Q: What does PET-OMat-S (machine-learned potential) give for AuSrAs (space group No. 187)?
A: The formation energy is -0.9 eV/atom.

Q: What does HSE06 give for Na4H4ClF7 (space group No. 8)?
A: The density is 2.202 g/cm³, the mean distance to the nearest neighbour is 1.454 Å, the lattice constant a is 9.656 Å, the lattice constant b is 7.068 Å, the lattice constant c is 7.413 Å and the β of the conventional cell is 128.0 °.

Task: estimate the vdW-DF-C09 result for the (101) surface of MgLa2Cu2 (space group P4/mbm) (5.2 Å film).
Answer: work function 2.0 eV

Q: What does PET-OMat-S (machine-learned potential) give for a neutral missing Mg atom (next to 4 Se and 2 Te) in ordered MgPbSe1.5Te0.5 (space group No. 1) (32-atom supercell, elemental reference states)?
A: The formation energy is 2.4 eV.

Q: What does HSE06 give for a Re-for-Mo substitution in AlAgMo3Nb3 (space group No. 146) (dopant: Re, 16.7%)?
A: The density of states within about 0.4 eV of the Fermi level is 0.691 states/eV per atom.

Q: What does HSE06 give for spinel VMg2O4?
A: The largest spin moment on one atom is 1.083 μB.

Task: estimate the optPBE-vdW result for a sheet of VTe3 (space group P21/m) (1 layer).
Answer: density of states within about 0.2 eV of the Fermi level 0.641 states/eV per atom, spin polarisation near the Fermi level 35.59 % and largest spin moment on one atom 0.829 μB

Task: estimate the HLE17 result for a (11-20)-oriented ZnBeTe2 surface (space group No. 156) (6.2-Å-thick slab).
Answer: calculated smallest direct gap 2.885 eV

Task: estimate the HSE06 result for Mn3Ti2Te4 (space group No. 8) (remark: doubtful).
Answer: calculated band gap 0.0 eV

Q: What does HSE06 give for a Cu-for-Ru substitution in Ru2CaBGe2 (space group No. 123) (1 out of 8)?
A: The density of states within about 0.4 eV of the Fermi level is 0.249 states/eV per atom.

Q: What does r²SCAN give for Al2In3N4As (space group No. 8)?
A: The density of states within about 0.4 eV of the Fermi level is 0.059 states/eV per atom.

Q: What does r²SCAN give for a Mo-for-Zr substitution (8-fold site) in Zr3GeO8 (space group No. 121) (1 out of 6)?
A: The lattice constant a is 5.009 Å, the lattice constant c is 10.37 Å, the mean distance from the doped site to its 8 nearest neighbours is 2.176 Å and the change in volume per atom is -1.621 %.